DFT results

Task: estimate the PBE result for a (110)-oriented TaTiAl8 surface (space group P2/m, #10) (5.1 Å thick film).
Answer: workfunction 4.27 eV

Task: estimate the SevenNet-0 (machine-learned potential) result for Cl_O (2-fold site) in Au2O3 (gold(III) oxide) (space group Fdd2, #43) (site fraction 1/18).
Answer: substitution energy E_sub 0.40 eV